Computed values

CuBS2 in I-42d; r2SCAN; elastic constant C44 87.50 GPa; Poisson's ratio (Hill average) 0.262; longitudinal speed of sound in a polycrystal 7.245 km/s; transverse speed of sound in a polycrystal 4.112 km/s; elastic Debye temperature 564.1 K
IrPtCuAl in F-43m; PBEsol; elastic constant C44 132.1 GPa; Drude plasma energy (mean over directions) 5.599 eV; resistivity times mean free path, ρλ (mean over directions) 11.45 10⁻¹⁶ Ω m²; Poisson's ratio (Hill average) 0.344; longitudinal speed of sound in a polycrystal 4.824 km/s; transverse speed of sound in a polycrystal 2.355 km/s
Sn7SSe5Te in R3m; PBEsol; elastic constant C44 50.36 GPa; Poisson's ratio (Hill average) 0.261; longitudinal speed of sound in a polycrystal 3.940 km/s; transverse speed of sound in a polycrystal 2.240 km/s; elastic Debye temperature 248.6 K
Ga2B2AsSb3 in R3m; MACE-MPA-0 (machine-learned potential); elastic constant C44 28.38 GPa; Poisson's ratio (Hill average) 0.310; Vickers hardness (empirical estimate) 4.321 GPa; longitudinal speed of sound in a polycrystal 4.301 km/s; transverse speed of sound in a polycrystal 2.258 km/s; elastic Debye temperature 267.4 K
CaMgLi in I4mm; PET-OMat-S (machine-learned potential); elastic constant C44 12.60 GPa; Poisson's ratio (Hill average) 0.279; longitudinal speed of sound in a polycrystal 4.845 km/s; transverse speed of sound in a polycrystal 2.682 km/s; elastic Debye temperature 294.9 K
LuSc2InN4 in P4/mmm; PET-MAD-S 1.6 (machine-learned potential); elastic constant C44 149.0 GPa; Poisson's ratio (Hill average) 0.195; longitudinal speed of sound in a polycrystal 7.101 km/s; transverse speed of sound in a polycrystal 4.370 km/s; elastic Debye temperature 624.6 K
K4AuCl3 in Pm-3m; PBEsol; elastic constant C44 5.31 GPa; Poisson's ratio (Hill average) 0.278; longitudinal speed of sound in a polycrystal 3.063 km/s; transverse speed of sound in a polycrystal 1.698 km/s; elastic Debye temperature 177.4 K
Zr3C2P in P63/mmc; PET-MAD-S 1.6 (machine-learned potential); elastic constant C44 150.6 GPa; Poisson's ratio (Hill average) 0.206; longitudinal speed of sound in a polycrystal 7.495 km/s; transverse speed of sound in a polycrystal 4.563 km/s; elastic Debye temperature 610.4 K
Cs2TeO4 in I4/mmm; PET-OMat-S (machine-learned potential); elastic constant C44 32.22 GPa; Poisson's ratio (Hill average) 0.177; longitudinal speed of sound in a polycrystal 4.121 km/s; transverse speed of sound in a polycrystal 2.581 km/s; elastic Debye temperature 315.8 K
Mg2Ga in P4/nmm; MACE-MPA-0 (machine-learned potential); elastic constant C44 16.29 GPa; Poisson's ratio (Hill average) 0.371
Sc4AsS4 in I4/m; SevenNet-0 (machine-learned potential); elastic constant C44 29.19 GPa; Poisson's ratio (Hill average) 0.295; longitudinal speed of sound in a polycrystal 5.904 km/s; transverse speed of sound in a polycrystal 3.182 km/s; elastic Debye temperature 386.5 K
TiNb2AlC2 in P3m1; PET-OMat-S (machine-learned potential); elastic constant C44 132.0 GPa; Poisson's ratio (Hill average) 0.226; longitudinal speed of sound in a polycrystal 7.573 km/s; transverse speed of sound in a polycrystal 4.505 km/s; elastic Debye temperature 625.3 K
CsIrTe2 in P-3m1; SevenNet-l3i5 (machine-learned potential); elastic constant C44 14.04 GPa; Poisson's ratio (Hill average) 0.306; longitudinal speed of sound in a polycrystal 2.946 km/s; transverse speed of sound in a polycrystal 1.557 km/s; elastic Debye temperature 163.0 K
LaScIr in P4/nmm; PET-MAD-S 1.6 (machine-learned potential) (remark: doubtful: it relaxed to a cell whose proportions differ from the given one's by over 8%); elastic constant C44 1.56 GPa; Poisson's ratio (Hill average) 0.445
HIrSSe in R3m; vdW-DF2; elastic constant C44 -1.88 GPa
TiRu3 in Pm-3m; r2SCAN; elastic constant C44 145.1 GPa; Poisson's ratio (Hill average) 0.319; longitudinal speed of sound in a polycrystal 6.336 km/s; transverse speed of sound in a polycrystal 3.265 km/s; elastic Debye temperature 451.1 K